Within GGA-PBEsol, Ti3PtB4 (Pmmm) is found to have a Θ_D (elastic) of 744.9 K. Within GGA-PBEsol, LaPdRuY (F4̄3m) is found to have a Θ_D (elastic) of 200.2 K. AlB2-type TiB2 (P6/mmm) was studied in r2SCAN meta-GGA, where its Θ_D (elastic) equals 1228 K. When it is measured, the Debye temperature is 842 K. K2TeSOF4 (Cm) was studied in GGA-PBEsol, where its Θ_D (elastic) equals 183.9 K. HfGeO4 (C2221) was studied in GGA-PBEsol, where its Θ_D (elastic) equals 264.3 K. WRuIr2 (P4/mmm) was studied in GGA-PBEsol, where its Θ_D (elastic) equals 474.3 K. Be₂CdTe₅Zn₂ (I4̄m2) was studied in HSEsol, where its Θ_D (elastic) equals 244.8 K. WCu2Al (P4/mmm) was studied in GGA-PBEsol, where its Θ_D (elastic) equals 401.0 K. GeIrPt₂ (Fmmm) was studied in GGA-PBEsol, where its Θ_D (elastic) equals 243.2 K. Ta3Mo5 (Fmmm) was studied in GGA-PBEsol, where its Θ_D (elastic) equals 362.8 K. PdNiAuIn (Pmmm) was studied in HSE06 hybrid DFT, where its Θ_D (elastic) equals 292.3 K. Within GGA-PBEsol, CuRbS (P6₃/mmc) is found to have a Θ_D (elastic) of 294.8 K. Pd2P4S5O7 (P1) was studied in MACE-MPA-0 (machine-learned potential), where its Θ_D (elastic) equals 311.5 K. Within DFT-LDA, NiP₂Si (P4̄m2) is found to have a Θ_D (elastic) of 442.6 K. Cd₂K₂SnTe₄ (C2/m) was studied in HSE06 hybrid DFT, where its Θ_D (elastic) equals 145.8 K. YSeF (yttrium fluoroselenide) (P6₃mc) was studied in GGA-PBEsol, where its Θ_D (elastic) equals 289.0 K. Within GGA-PBEsol, AgInSTe (I212121) is found to have a Θ_D (elastic) of 175.6 K. ZrTi3S8 (R-3m) was studied in GFN1-xTB (tight binding), where its Θ_D (elastic) equals 266.8 K. Within MACE-MPA-0 (machine-learned potential), AlB₂GaInN₅ (Cm) is found to have a Θ_D (elastic) of 687.8 K. Si2N2O (Cmc21) was studied in GGA-PBEsol, where its Θ_D (elastic) equals 829.4 K. InGa2Al3As4Bi2 (Cm) was studied in GGA-PBEsol, where its Θ_D (elastic) equals 255.0 K. Within r2SCAN meta-GGA, AlN (aluminum nitride) (P4₂/mnm) is found to have a Θ_D (elastic) of 878.4 K. Experiment gives AlN (P63mc) a Debye temperature of 950 K. As₄BeCdSn₂ (I4̄) was studied in r2SCAN meta-GGA, where its Θ_D (elastic) equals 283.5 K. Mo₂P₄TaW (Amm2) was studied in GGA-PBEsol, where its Θ_D (elastic) equals 520.1 K.